DFT results

## α-Al2O3 [R-3c], As on Al's site, charge -1, spin 1/2, about C3 symmetry, nucleus: Al with 6 O at 1.79 to 1.99 Å, 3.94 Å from the atom with the most spin, mean of 3 alike
DD-PBE0 on HSE06 geometries results
²⁷Al CQ: -5.60 MHz
net spin within the atom's Voronoi cell: 0.001 electrons

## w-aluminum nitride, arsenic substitutional on nitrogen (AsN), charge +3, spin 1/2, about C1 symmetry, nucleus: Al with 4 N at 1.86 to 1.91 Å, 4.96 Å from the atom with the most spin
HSE results
²⁷Al CQ: -4.10 MHz
η_EFG: 0.73
net spin within the atom's Voronoi cell: 0.007 electrons
Ns↑ − Ns↓ in the atom's PAW sphere: 0.001 electrons
site-projected net spin of p character (PAW sphere): 0.004 electrons
d-projected spin magnetization within the atom's PAW sphere: 0.002 electrons